Computed values

According to G0W0 with the Wannier-Mott model (from r²SCAN), ZnSnP2 in P-4m2 (remark: with the binding by the Wannier-Mott model) has a calculated optical gap E_opt from G_0W_0 plus the Bethe-Salpeter equation of 1.37 eV and a lowest direct exciton energy (G0W0+BSE) of 1.39 eV. In experiments on ZnSnP2 (I-42d), the band gap is 1.62 eV.